When Sc₂GeSb₂Te₇ (P3̄m1) (+2% biaxial strain in the (0001) plane, other dimensions held) is calculated with B3PW91, the theoretical smallest direct gap is 1.438 eV.

When HfZrN₂O (I4mm) (+1% uniaxial strain along [110]) is calculated with DFT (r2SCAN), the volume is 17.6 Å³/atom.

When BaScF5 (P4/mmm) (on the lattice of BaYF5) is calculated with DFT-PBEsol (remark: without LO-TO splitting), the highest zone-center phonon frequency is 448 cm-1.

We ran rigid-ion Morse (force field) on Zr₂TiSiO₈ (Imm2) (remark: without LO-TO splitting) and found that its highest zone-center phonon frequency is 1022 cm-1.

We ran r²SCANh on Mg₂Hg₂Se₃Te (R3m) and found that its volume is 29.3 Å³/atom.

We ran DFT (LDA) on WSe4 (P4/mcc) (remark: doubtful) and found that its density of states within about 0.2 eV of the Fermi level is 0.504 states/eV per atom.

When Si₂Ge₃C (Imm2) (at 5 GPa) is calculated with GFN1-xTB (tight binding), the theoretical band gap is 0.00 eV.

We ran DFT-PBEsol on HgZn₄S₃Se₂ (R3m) (remark: without LO-TO splitting) and found that its highest zone-center phonon frequency is 329 cm-1.

We ran r²SCAN+D3(BJ)-ATM on Li2Ga2STe3 (C2) and found that its volume is 26.7 Å³/atom.

When PbCd5Se6 (R3) is calculated with SevenNet-0 (machine-learned potential), the volume is 31.4 Å³/atom.

We ran hybrid DFT (HSE06) on ZrCoZnIn (F-43m) and found that its theoretical smallest direct gap is 1.133 eV.

When HfTi₃Zn₂ (P4mm) is calculated with PET-OMat-S (machine-learned potential), the formation energy is -0.17 eV/atom.

We ran DFT-PBEsol on nickel carbodiimide (R3̄m) (-4.5% biaxial strain in the (0001) plane) and found that its net magnetic moment is 0.00 μB/atom.

When TlGaF₆ (R3̄) is calculated with DFT-PBEsol, the mean electronic relative permittivity is 2.761, the long-wavelength refractive index (mean over directions) is 1.662 and the birefringence (extraordinary less ordinary index) is 0.026.

We ran DFT-PBEsol on SrGeSeO₆ (P312) and found that its static dielectric constant is 10.4.

When KAuC2 (P42/mmc) is calculated with DFT (LDA), the formation energy is 0.35 eV/atom.

When PdAu₂In (P4/mmm) is calculated with PET-OMAD-S (machine-learned potential), the shear modulus (Hill average) is 30.02 GPa, the Young's modulus (Hill average) is 84.29 GPa, the elastic constant C11 is 176.5 GPa, the elastic constant C12 is 137.2 GPa, the elastic constant C13 is 128.9 GPa and the elastic constant C33 is 171.3 GPa.

When AgScSnS₄ (Imma) is calculated with HISS+SOC, the theoretical band gap is 1.31 eV.

We ran DFT (r2SCAN) on Zr₅Ta (P6̄2m) (on the lattice of Ti5Ta) (remark: without LO-TO splitting) and found that its highest zone-center phonon frequency is 281 cm-1.

We ran HSE03 on Ba2Sb (I4/mmm) (-1.5% uniaxial strain along [110], other dimensions held) (remark: doubtful) and found that its density of states within about 0.2 eV of the Fermi level is 0.447 states/eV per atom.

When Au2Br3Cl (Pm) is calculated with HSE06+D3(BJ), the density of states within about 0.2 eV of the Fermi level is 0.559 states/eV per atom.

When SrCaAuAs (F-43m) is calculated with BEEF-vdW, the elastic constant C44 is 14.74 GPa, the Poisson's ratio (Hill average) is 0.267, the longitudinal speed of sound in a polycrystal is 3.430 km/s, the transverse speed of sound in a polycrystal is 1.933 km/s and the elastic Debye temperature is 214.0 K.

When IrRhZnAl (F4̄3m) is calculated with LDA (VWN), the density of states within about 0.2 eV of the Fermi level is 0.255 states/eV per atom and the mean Fermi velocity is 8.987 10⁵ m/s.

We ran r²SCAN+SOC on Ir₅RhSi₄ (C2/m) (+2.4% biaxial strain in the (001) plane) and found that its density of states within about 0.2 eV of the Fermi level is 0.221 states/eV per atom.